Calculated properties

## chalcopyrite magnesium silicon arsenide, interstitial hydrogen
the study of a defect in HSE06 (with r2SCAN's lattice and size correction) results
EC − ED (HSE06): 0.65 eV
HSE06 defect acceptor level above the VBM: 1.16 eV
HSE06 trap depth of the deepest defect level, relative to the nearest band edge: 0.65 eV
E_f(H_i⁺, EF = E_VBM) from HSE06 referenced to H2(g): 0.70 eV

## mullite-type Bi2Al4O9
a fit to the RPA's screening (on r2SCAN's bands) results
reciprocal screening length: 1.36 Å⁻¹